Calculated properties

According to HSE06, InAl2GaN2Sb2 in Pm (remark: without LO-TO splitting) has a highest-frequency Γ mode without LO–TO splitting of 738 cm^-1.
According to r²SCAN+D3(BJ)-ATM, BeCa2O3 in Imm2 (remark: without LO-TO splitting) has a highest-frequency Γ mode without LO–TO splitting of 631 cm^-1.
According to r2SCAN, NiAu4Ag in P4/mmm (+4.5% shear, axes [100] and [001]) (remark: without LO-TO splitting) has a highest-frequency Γ mode without LO–TO splitting of 215 cm^-1.
At the MACE-MPA-0 (machine-learned potential) level, Mo2Ni4Al3Ga3 in I4/mmm (remark: without LO-TO splitting) shows a highest-frequency Γ mode without LO–TO splitting of 302 cm^-1.
According to LDA, TlVF6 in R-3m (in the TlTaF6 lattice) (remark: without LO-TO splitting) has a highest-frequency Γ mode without LO–TO splitting of 660 cm^-1.
According to MACE-MPA-0 (machine-learned potential), TaNbW2 in Imm2 (remark: without LO-TO splitting) has a highest-frequency Γ mode without LO–TO splitting of 230 cm^-1.
According to PET-OMat-S+D3(BJ) (machine-learned potential), MgCdPb2P4 in I-4 (remark: without LO-TO splitting) has a highest-frequency Γ mode without LO–TO splitting of 360 cm^-1.
At the LDA level, V3Cu in Pm-3n (remark: doubtful; without LO-TO splitting) shows a highest-frequency Γ mode without LO–TO splitting of 294 cm^-1.
At the PET-OMAD-S (machine-learned potential) level, NaAg3SiSe4 in P-43m (remark: without LO-TO splitting) shows a highest-frequency Γ mode without LO–TO splitting of 369 cm^-1.
At the r2SCAN level, Cu3Au2Sn in C2/m (-3% biaxial strain in (010), no Poisson relaxation) (remark: without LO-TO splitting) shows a highest-frequency Γ mode without LO–TO splitting of 214 cm^-1.
According to SevenNet-0 (machine-learned potential), Nb2Cu3 in Immm (in the Nb2Pd3 lattice) (remark: without LO-TO splitting) has a highest-frequency Γ mode without LO–TO splitting of 170 cm^-1.
At the PBEsol level, Mg3InN3 in P4/mmm (remark: without LO-TO splitting) shows a highest-frequency Γ mode without LO–TO splitting of 640 cm^-1.
At the PET-MAD-S 1.6 (machine-learned potential) level, TaVMoRu in P4mm (remark: without LO-TO splitting) shows a highest-frequency Γ mode without LO–TO splitting of 275 cm^-1.
At the HSE06 level, Ta4Cr in I4/m (remark: without LO-TO splitting) shows a highest-frequency Γ mode without LO–TO splitting of 254 cm^-1.
According to SevenNet-0 (machine-learned potential), Ba3MgO in Pm-3m (+2% biaxial strain in the (001) plane, other dimensions held) (remark: without LO-TO splitting) has a highest-frequency Γ mode without LO–TO splitting of 135 cm^-1.
According to HSE06, NbZnIn2 in P4/mmm (remark: without LO-TO splitting) has a highest-frequency Γ mode without LO–TO splitting of 201 cm^-1.